Al on Ga's site with added H near the interface of amorphous SiO2 on β-Ga2O3(-201), 2.5 Å from interface 1 on the β-Ga₂O₃ side; HISS (remark: one site in one model; a metastable level in HSE06; involves a charge at which the stack's own anions bond to each other; its depth differs with its charge; the same calculation in HSE06 missed its lab check); (+3/+2) charge transition level above the VBM of β-Ga₂O₃ 2.07 eV
O vacancy with 2 N in place of 2 O beside it near the interface of amorphous Al2O3 on β-Ga2O3(-201), d_int = 1.1 Å (in a-Al₂O₃, from interface #1); HSE (remark: one site in one model; one charge is only metastable; the defect moves or rebonds away from this site; includes a wider rearrangement of the stack; this method missed its lab check); (0/-1) charge transition level above the VBM of β-Ga₂O₃ 5.83 eV; (0/-2) charge transition level above the VBM of β-Ga₂O₃ 5.24 eV